Simulation summary

At the PBEsol ΔSCF on r2SCAN+rVV10 geometries level, a surface Zn atom (bonded to H and 3 O; 0.1 Å above the adsorbate-free surface's top heavy atom) beside reacted Si2H6 (split into H4Si2 (on O and Zn) and 2 × H (on Zn)) on unfunctionalized (101̄0) face of ZnO in the wurtzite structure (coverage 0.75 per nm²) (remark: its lab check passed, but had no case like this; its calibration, in a metal, may not carry over; other products may be lower) shows a BE(Zn 2p3/2) relative to E_vac of the surface prior to adsorption (single-line experimental calibration) of 1026.87 eV.